Simulation summary

Within r2SCAN meta-GGA, TaZn2Al(221) (P4/mmm) is found to have an E_vac − E_F of 4.42 eV.
Within r2SCAN meta-GGA, TlVO3 (Pbcm) is found to have a theoretical smallest valence-to-conduction band separation at the same k-point of 3.15 eV.
Within r2SCAN meta-GGA, YAu6Si2(113) (P4/mmm) is found to have a γ_surf of 0.97 J m-2.
Within r2SCAN meta-GGA, Ba4GaSn3 (Pmm2) is found to have an enthalpy of formation of -0.75 eV/atom.